Ag2ScAlO4 [P2/m, No. 10], superlattice with a 3 + 3 repeat by HSE -> mean distance from Al to its 6 nearest neighbours 1.946 Å, mean distance from Sc to its 6 nearest neighbours 2.096 Å